First-principles data

Crystal; Case; Functional; Remark; ¹⁷O quadrupolar coupling constant C_Q [MHz]; EFG tensor asymmetry
reduced-density amorphous InGaZnO4 (ρ = 5.53 g cm⁻³); "O atom (bonded to 1 In, 1 Ga and 1 Zn; 3.60 Å from the defect) at an O vacancy holding two H (charge +2; as one H on metal and a hydroxyl; the missing O was bonded to 1 Ga and 2 Zn; nearest metals Ga at 2.1 Å, Zn at 2.2 Å, Zn at 2.5 Å, Zn at 3.3 Å and Ga at 3.9 Å)"; r2SCAN; "such values missed their lab check; a learned potential made the glass"; 5.59; 0.47